Computed values

crystal & symmetry & functional & bulk modulus B_0 [GPa] \\
\hline
Sc5S7 & C2/m & r2SCAN+rVV10 & 93 \\
Mg2HgSe3 & Cmc2_1 & r²SCAN & 49 \\
Ga2GeSe & I-42d & r²SCAN & 60 \\
CuHg24Cd7Se32 & Cm & r2SCAN+rVV10 & 53 \\
ordered InAs0.9375P0.0625 & I-43m & r2SCAN+rVV10 & 61 \\
RhSbTe & P213 & r2SCAN+rVV10 & 119 \\
Al2SeO6 & P4_2/mnm & r²SCAN & 232 \\
SrGaP & Pnma & r²SCAN & 51 \\
Nb2Fe3Co & P6_3/mmc & r²SCAN & 159 \\
LuGaO3 & P6_3/mmc & r²SCAN & 192 \\
CaPtZn & Cmcm & r²SCAN & 87 \\
m-Nb12O29 & - & r²SCAN & 169 \\